formula & system & method & remark & result \\
\hline
gaseous Mg(NHMe)2 & name: bis(methylamido)magnesium & binary-encounter-Bethe (BEB) theory on G0W0 levels//ωB97X-D3(BJ) & this method missed its lab check & total electron-impact ionization cross section at the peak 15.1 Å² \\
a-In-Zn-O (cation ratio In:Zn = 1:3) & O atom (bonded to 5 Zn; 2.49 Å from the defect) at interstitial H (charge +1; as a hydroxyl; nearest metals Zn at 2.2 Å, Zn at 2.3 Å, Zn at 2.5 Å, Zn at 2.7 Å and Zn at 2.7 Å) & LAK on r2SCAN geometries & such values missed their lab check; a learned potential made the glass & NQCC C_Q for ¹⁷O -1.94 MHz \\
Si$_{4}$O$_{5}$N$_{2}$ layer on the (001) surface of silicon & added S atom (bonded to 1 H at 1.33 Å and 1 Si at 2.13 Å with an angle of 93°; 0.4 Å into the amorphous Si4O5N2 from the interface) at a Si dangling bond (backed by three Si, a model of the Pb1 centre) with added SH (charge 0; 0.4 Å into the Si from the interface) in a stack & PBEsol ΔSCF on HSE06 geometries & atoms' shifts narrowly missed their lab check; one small model of the interface & Si-VBM-referenced S 2p3/2 binding energy E$_{b}$ with single-line calibration to experiment 161.92 eV \\
Ir(C$_{2}$H$_{4}$)$_{2}$(acac) on Ir(111) with 5.6 CO nm⁻² preadsorbed & 1.61 nm² cell, acac: acetylacetonate & rev-vdW-DF2 & this method missed its lab check on clean surfaces & E$_{ads}$ (negative if bound) -1.61 eV \\